the gas-phase reaction SiCl(CH3)3 + cyclo[CH2SiH2CH2SiH2] → Si(CH3)3(CH2SiH2CH2SiH2Cl), second reactant: a molecular model of a carbosilane ring of two Si; surface modeled: a low-k organosilicate by ωB97X-D3(BJ) -> Si–Cl bond distance (reacting bond, first reactant) 2.08 Å, Mayer bond order of the reacting Si-Cl bond in the first reactant 1.09, Hirshfeld charge of Si in the first reactant 0.39 e, length of the silicon–carbon bond that reacts in the second reactant 1.89 Å, Mayer bond order (MBO) of the reactive Si–C bond in the second reactant 1.03, reaction-site Si charge in the second reactant from Hirshfeld population analysis 0.34 e
fourth transition state in the aqueous cleavage of the Si-Cl bond of SiCl3-Cl by water (helped by HF), 3 further explicit waters, etchant at 1 mol/L, associative path; at this point: Si-Cl breaks by B3LYP-D4/C-PCM -> Si–Cl_LG distance (LG: leaving group) 2.505 Å, imaginary frequency magnitude 58 cm^-1